Computed values

According to RPBE at r²SCAN's lattice, the (C_O–Si_Hf) defect complex in hafnium zirconate (Pc, No. 7) (polar ortho. phase, Hf and Zr (001) planes stacked alternately, O site of coordination number 4, net charge +2, C1 defect symmetry) has a mean C–O distance (defect C to 2 O neighbours) of 1.474 Å and a mean Si–O distance (defect Si to 2 O neighbours) of 1.743 Å.